DFT results

r2SCAN predicts that Cs2MnF5 [P4/mmm] has an atomic volume of 21.7 Å³/atom.

r2SCAN gives Gd2BeSi2 [P4/mbm] an atomic volume of 19.9 Å³/atom.

r²SCANh predicts that Cu2ZnSiTe4 [I-4] has an atomic volume of 26.6 Å³/atom.

r²SCAN+U gives MnFeVO4 [Imma] an atomic volume of 11.0 Å³/atom.